Computed values

compound & symmetry & case & theory & result \\
\hline
Al$_{6}$FeGa$_{2}$ & P$\bar{6}$2m & - & HSE06 & lowest ω$_{opt}$(Γ) (< 0 if imaginary) 87.24 cm^-1 \\
Ag$_{2}$Ga$_{2}$La & I4/mmm & - & HSE12s & lowest ω$_{opt}$(Γ) (< 0 if imaginary) 56.35 cm^-1 \\
CoRu$_{3}$Sn$_{8}$ & P422 & - & MACE-MPA-0 (machine-learned potential) & lowest ω$_{opt}$(Γ) (< 0 if imaginary) 66.59 cm^-1 \\
H₄PbNCl₃ & #146 & at 4 GPa & PBEsol & lowest ω$_{opt}$(Γ) (< 0 if imaginary) 61.59 cm^-1; average high-frequency dielectric constant 3.942; long-wavelength refractive index n$_{∞}$ averaged over polarisation directions 1.986; refractive index difference n$_{e}$ − n$_{o}$ 0.113 \\